We ran HISS on C in an interstitial position in monoclinic HfO$_{2}$ (P2$_{1}$/c) (spin state with total moment 1 μB for defect charge +3 and 0 μB for defect charge +2, metastable form of the defect at charge +3) (remark: one charge is never the lowest (negative U); the host also self-traps holes; such barriers missed their lab check, and real ones can be far lower) and found that its classical barrier for hole capture at charge state +2 (configuration-coordinate diagram) is 0.01 eV and its Marcus activation energy for hole capture by the defect in charge state +2 is 0.02 eV.